{"formula": "ZnSe", "sg": "R3m", "measured": "ZnSe (cubic, F-43m): band gap = 2.8 eV", "xc": "r²SCAN", "computed Eg [eV]": 1.90}
{"formula": "orthorhombic Al2 O4 Sn1", "sg": "Ama2, No. 40", "xc": "r²SCAN", "computed Eg [eV]": 4.06}